| formula | space group | system | functional | remark | result |
|---|---|---|---|---|---|
| trigonal PtSn3S6Se2 | P3m1, No. 156 | - | HSE12 | - | theoretical band gap 1.3 eV |
| MnGa | P213 | - | DFT (r2SCAN) | - | magnetic moment 1.6 Bohr magnetons per atom |
| monoclinic Co6RuFe2La3 | C2/m, No. 12 | - | SevenNet-0 (machine-learned potential) | - | bulk modulus B 87 GPa |
| Ta3Ru4Cu | Pmmm | +3% uniaxial strain along [001] | hybrid DFT (HSE06) | - | density of electronic states g(E) within roughly 0.2 eV on either side of the Fermi level 0.106 states/eV per atom; ΔE vs. the undeformed cell 12.14 meV/atom; uniaxial normal stress (compression negative) 8.642 GPa |
| CaGaN | P4/nmm | - | DFT (r2SCAN) | without LO-TO splitting | highest phonon wavenumber at q = 0 (without LO–TO splitting) 723 cm^-1 |
| TaNiSi4 | R-3m | - | DFT (r2SCAN) | - | volume 15 Å3/atom |
| In2TeN | P4/mmm | - | hybrid DFT (HSE06) | - | theoretical band gap 0.0 eV |
| rhombohedral SnCrS2 | R-3m, No. 166 | - | PBEsol+DMFT | not the ground state | maximum long-time d-shell magnetic moment in the paramagnetic phase 2.975 μ_B; largest instantaneous d-shell moment m_inst 3.222 μ_B |
| trigonal PdNiBa2O6 | P3m1, No. 156 | - | DFT (r2SCAN) | doubtful | volume 14 Å3/atom |
| hexagonal NiPdP | P-62m, No. 189 | in the unit cell of FeNiP | hybrid DFT (HSE06) | - | theoretical band gap 0.0 eV |
| Fe2CoNi | F222 | - | hybrid DFT (HSE06) | - | magnetic moment 2.2 Bohr magnetons per atom |
| rhombohedral Cd3Mg2S5 | R-3m, No. 166 | +2% (10-10) biaxial strain | DFT (PBEsol) | without LO-TO splitting | highest phonon wavenumber at q = 0 (without LO–TO splitting) 350 cm^-1 |
| RuAgCu2 | Pmm2 | - | PET-OMAD-S (machine-learned potential) | - | ΔHf 0.4 eV/atom |
| tetragonal InZrLu2 | P4/mmm, No. 123 | - | LDA (VWN) | - | density of electronic states g(E) within roughly 0.2 eV on either side of the Fermi level 0.976 states/eV per atom; average Fermi velocity 3.229 10⁵ m/s |
| Hf2Ti3Mn | R-3m | - | optPBE-vdW | - | lowest q = 0 optical phonon frequency ν_opt (minus sign if imaginary) 93.01 cm^-1 |
| Cs2AuAs | Cmcm | - | PET-MAD-S 1.6 (machine-learned potential) | - | volume 37 Å3/atom |